First-principles data

Li₆O₆U in R3̄m, +3% biaxial strain in the (0001) plane, other dimensions held by PBEsol => static relative permittivity 7.6